First-principles data

PBEsol+DMFT predicts that Ti2Cr2C3 (space group R-3m) (on the lattice of Ti2Mo2C3) has a largest lasting moment of a d shell in the paramagnet of 1.130 μB, a largest instantaneous moment of a d shell of 2.198 μB and a mass enhancement of the quasiparticles of 1.898.